First-principles data

## BaYAg2 (P4/mmm)
DFT (r2SCAN) results
principal component of the electric field gradient at the barium site: -10.7 ×10²¹ V/m²
η of the EFG at Ba: 0.00
Ba NQCC (absolute value): 60.9 MHz
highest pure quadrupole resonance frequency of barium: 30.5 MHz
principal component of the electric field gradient at the yttrium site: 5.02 ×10²¹ V/m²
η of the EFG at Y: 0.00

## Ba2GeZn3 (Fmmm, #69)
DFT (r2SCAN) results
principal component of the electric field gradient at the germanium site: -2.18 ×10²¹ V/m²
η of the EFG at Ge: 0.45
Ge NQCC (absolute value): 10.3 MHz
highest pure quadrupole resonance frequency of germanium: 1.70 MHz